Simulation summary

[DFT (PBE)] HfNbSi4Ti2 (space group #47): electronic density of states near the Fermi level (within about 0.2 eV) = 0.583 states/eV per atom